DFT results

When the Ta-Nb-In compound TaNb2In (P4/mmm) is calculated with r²SCAN, the interband ε2 (3 eV) is 17 and the interband ε2 (5 eV) is 9.4.